Computed values

| formula | system | functional | remark | net Co growth per cycle (200 °C) [atoms/nm²] | net Si growth per cycle (200 °C) [atoms/nm²] |
|---|---|---|---|---|---|
| thermal atomic layer deposition of CoSi2 on the Co/Si-terminated (110) surface of CoSi2 by sequential exposure to Co(tmeda)Cl2 and SiH3N(CH3)2 | doses: 10 Pa for 2 s then 100 Pa for 10 s, with 5 s purges, tmeda: tetramethylethylenediamine | a mean-field microkinetic model on optB88-vdW//rev-vdW-DF2 (worse than guessing on published processes) | this model missed its lab check; growth from the precursor alone may be false; the model has no sink for the precursor's carbon, so any that stays limits growth; some by-products' volatility is assumed; self-limited growth, with solid C favoured; the amount may depend on the film's assumed reach; not yet steady | 10 | 21 |